{"formula": "SiO2 (silicon(IV) oxide)", "sg": "C2/c, monoclinic", "case": "-2.25% biaxial strain in the (001) plane, other dimensions held", "xc": "DFT (PBEsol)", "strain energy [meV atom⁻¹]": 4.296, "mean in-plane stress σ∥ (positive = tensile) [GPa]": -2.431}
{"formula": "2H-aluminium nitride", "case": "-0.5% biaxial strain in the (0001) plane", "xc": "MEAM (force field)", "strain energy [meV atom⁻¹]": 0.590, "mean in-plane stress σ∥ (positive = tensile) [GPa]": -1.828}
{"formula": "ordered In0.5Ga0.5As", "sg": "P3m1, trigonal", "case": "+1.6% biaxial strain in the (0001) plane", "xc": "GFN1-xTB (tight binding)", "strain energy [meV atom⁻¹]": 4.070, "mean in-plane stress σ∥ (positive = tensile) [GPa]": 1.579}
{"formula": "InGa3N4", "sg": "P3m1", "case": "-3% uniaxial strain along [0001]", "xc": "GFN1-xTB (tight binding)", "strain energy [meV atom⁻¹]": 6.544, "uniaxial stress (+ tensile, − compressive) [GPa]": -4.973}
{"formula": "Cu4In3Sn", "sg": "Pmm2, orthorhombic", "case": "+2.4% uniaxial strain along [001]", "xc": "DFT (PBE)", "remark": "doubtful", "strain energy [meV atom⁻¹]": 3.105}
{"formula": "GeSiO4", "sg": "P321", "case": "+1% biaxial strain in the (0001) plane", "xc": "r2SCAN meta-GGA", "strain energy [meV atom⁻¹]": 0.535, "mean in-plane stress σ∥ (positive = tensile) [GPa]": 0.665}
{"formula": "ordered Ta0.5Nb0.5Ru3", "sg": "P4/mmm, tetragonal", "case": "+1.5% uniaxial strain along [100], other dimensions held", "xc": "DFT (PBEsol)", "remark": "doubtful", "strain energy [meV atom⁻¹]": 3.715}
{"formula": "ordered Sn0.375Ge0.625", "sg": "P3m1, trigonal", "case": "+2% uniaxial strain along [1-100], other dimensions held", "xc": "DFT (PBE)", "strain energy [meV atom⁻¹]": 2.869, "uniaxial stress (+ tensile, − compressive) [GPa]": 1.761}
{"formula": "BaMnPAs", "sg": "I4/mmm, tetragonal", "case": "+1.6% biaxial strain in the (110) plane, other dimensions held", "xc": "PET-OMat-S (machine-learned potential)", "strain energy [meV atom⁻¹]": 5.857, "mean in-plane stress σ∥ (positive = tensile) [GPa]": 2.498}
{"formula": "MnCo2", "sg": "P-3m1, trigonal", "case": "+1% uniaxial strain along [1-100]", "xc": "PET-OMat-S (machine-learned potential)", "strain energy [meV atom⁻¹]": 1.090, "uniaxial stress (+ tensile, − compressive) [GPa]": 3.246}
{"formula": "Ag6ZnSn", "sg": "Pmm2", "case": "+2.4% biaxial strain in the (100) plane, other dimensions held", "xc": "DFT (PBEsol)", "remark": "doubtful", "strain energy [meV atom⁻¹]": 12.94}
{"formula": "Sn2Ge5Si5", "sg": "P1, triclinic", "case": "+0.75% shear strain between [010] and [001]", "xc": "PET-OMAD-S (machine-learned potential)", "strain energy [meV atom⁻¹]": 0.105, "shear stress σs [GPa]": 0.184}
{"formula": "FePt4Co3", "sg": "P-4m2, tetragonal", "case": "+1.5% biaxial strain in the (001) plane, other dimensions held", "xc": "MACE-MPA-0 (machine-learned potential)", "strain energy [meV atom⁻¹]": 9.616, "mean in-plane stress σ∥ (positive = tensile) [GPa]": 7.200}
{"formula": "Hg2SSe", "sg": "P-4m2", "case": "+0.5% biaxial strain in the (001) plane", "xc": "DFT (PBEsol)", "remark": "doubtful: it includes the strain energy of another functional's geometry", "strain energy [meV atom⁻¹]": 1.631}
{"formula": "TmLa", "sg": "P-6m2", "case": "+3.38% shear strain between [1-100] and [11-20]", "xc": "MACE-MPA-0 (machine-learned potential)", "strain energy [meV atom⁻¹]": 1.496, "shear stress σs [GPa]": 0.420}
{"formula": "α-elemental boron", "sg": "R-3m, rhombohedral", "case": "+2.4% shear strain between [1-100] and [0001]", "xc": "CHGNet 0.3.0 (machine-learned potential)", "strain energy [meV atom⁻¹]": 1.334, "shear stress σs [GPa]": 2.224}
{"formula": "MgCd2Zn3O6", "sg": "Cm, monoclinic", "case": "+2.4% biaxial strain in the (100) plane", "xc": "MACE-MPA-0+D3(BJ) (machine-learned potential)", "strain energy [meV atom⁻¹]": 5.742, "mean in-plane stress σ∥ (positive = tensile) [GPa]": 2.892}
{"formula": "ordered Ge0.75Si0.25", "sg": "P-6m2, hexagonal", "case": "-2% uniaxial strain along [0001]", "xc": "GFN1-xTB (tight binding)", "strain energy [meV atom⁻¹]": 3.745, "uniaxial stress (+ tensile, − compressive) [GPa]": -2.489}
{"formula": "kyanite (Al2SiO5)", "sg": "P-1, triclinic", "case": "+3% uniaxial strain along [001]", "xc": "SevenNet-0+D3(BJ) (machine-learned potential)", "strain energy [meV atom⁻¹]": 6.775, "uniaxial stress (+ tensile, − compressive) [GPa]": 7.809}
{"formula": "TaSn3Se8", "case": "sheet, +2% biaxial strain in its plane", "xc": "PET-OMat-S (machine-learned potential)", "strain energy [meV atom⁻¹]": 7.060, "average in-plane stress (tensile positive) [N/m]": 1.250}
{"formula": "BAlN2", "sg": "P-4m2, tetragonal", "case": "-1.5% biaxial strain in the (001) plane, other dimensions held", "xc": "PET-OMAD-S (machine-learned potential)", "strain energy [meV atom⁻¹]": 6.904, "mean in-plane stress σ∥ (positive = tensile) [GPa]": -9.422}
{"formula": "Hf2ZrWC4", "sg": "C2/m, monoclinic", "case": "-0.5% biaxial strain in the (100) plane", "xc": "SevenNet-l3i5 (machine-learned potential)", "strain energy [meV atom⁻¹]": 0.868, "mean in-plane stress σ∥ (positive = tensile) [GPa]": -2.309}
{"formula": "K2SnGeCl6", "sg": "Pm, monoclinic", "case": "-1.5% biaxial strain in the (100) plane", "xc": "DFT (PBEsol)", "strain energy [meV atom⁻¹]": 0.976, "mean in-plane stress σ∥ (positive = tensile) [GPa]": -0.280}
{"formula": "Ta6Mo", "sg": "C2/m, monoclinic", "case": "+3% uniaxial strain along [010], other dimensions held", "xc": "EAM (force field)", "strain energy [meV atom⁻¹]": 12.99, "uniaxial stress (+ tensile, − compressive) [GPa]": 7.740}
{"formula": "Ta3VSe10", "sg": "Cm, monoclinic", "case": "+2% biaxial strain in the (001) plane, other dimensions held", "xc": "MACE-MPA-0 (machine-learned potential)", "remark": "doubtful: it relaxed to a cell whose proportions differ from the given one's by over 8%", "strain energy [meV atom⁻¹]": 4.344, "mean in-plane stress σ∥ (positive = tensile) [GPa]": 1.060}
{"formula": "CaSrTi2O6", "sg": "P4mm", "case": "+1.5% biaxial strain in the (001) plane", "xc": "DFT (PBE)", "strain energy [meV atom⁻¹]": 4.288, "mean in-plane stress σ∥ (positive = tensile) [GPa]": 3.946}
{"formula": "ZnSnN2 (zinc tin nitride)", "sg": "R3m, rhombohedral", "case": "+1% biaxial strain in the (0001) plane", "xc": "r2SCAN+rVV10", "strain energy [meV atom⁻¹]": 2.736, "mean in-plane stress σ∥ (positive = tensile) [GPa]": 3.229}
{"formula": "AgIn", "sg": "P4/mmm", "case": "+3% biaxial strain in the (110) plane, other dimensions held", "xc": "SevenNet-l3i5 (machine-learned potential)", "remark": "doubtful: it relaxed to a cell whose proportions differ from the given one's by over 8%", "strain energy [meV atom⁻¹]": 11.87, "mean in-plane stress σ∥ (positive = tensile) [GPa]": 2.719}
{"formula": "B1 lead monotelluride", "case": "-2.4% uniaxial strain along [001]", "xc": "r2SCAN meta-GGA", "strain energy [meV atom⁻¹]": 8.261, "uniaxial stress (+ tensile, − compressive) [GPa]": -3.299}
{"formula": "SrBaZr2O6", "sg": "P4/mmm, tetragonal", "case": "-0.75% uniaxial strain along [100]", "xc": "PET-OMAD-S+D3(BJ) (machine-learned potential)", "strain energy [meV atom⁻¹]": 0.786, "uniaxial stress (+ tensile, − compressive) [GPa]": -2.395}
{"formula": "MgCd2Te3", "sg": "P3m1, trigonal", "case": "-2.4% uniaxial strain along [11-20]", "xc": "MACE-MPA-0 (machine-learned potential)", "strain energy [meV atom⁻¹]": 2.288, "uniaxial stress (+ tensile, − compressive) [GPa]": -0.863}
{"formula": "Sr2SnTiO6", "sg": "Fm-3m, cubic", "case": "+2.4% uniaxial strain along [110]", "xc": "PET-OMAD-S+D3(BJ) (machine-learned potential)", "strain energy [meV atom⁻¹]": 5.350, "uniaxial stress (+ tensile, − compressive) [GPa]": 5.757}